First-principles data

Crystal	Space group	System	Functional	Remark	Result
NiPSe3 (nickel phosphorus triselenide)	C2/m	silicon replacing phosphorus, substituted fraction x = 1/6	r²SCAN+rVV10	not the ground state	total magnetic moment per cell 11 Bohr magnetons; largest on-site spin moment 1.302 Bohr magnetons
Pd2AgZn6	P-62m	(10-10) facet, 6.4 Å thick film	DFT-PBEsol	-	computed energy band gap 0.0 eV
Ag2CoSn3Se8	R-3m	-	DFT-HSE06	-	largest on-site spin moment 1.319 Bohr magnetons
W5Ta2Mo2	Immm	-	EAM (force field)	-	incompressibility 264 GPa